| compound | space group | theory | remark | formation energy referenced to the P4/nmm phases of AgBiOS and AgSbOS [meV per atom] |
|---|---|---|---|---|
| Ag₄Bi₃SbO₄S₄ | I4mm | SevenNet-l3i5+D3(BJ) (machine-learned potential) | doubtful: the cell and its end members may not have kept one structure | -12.59 |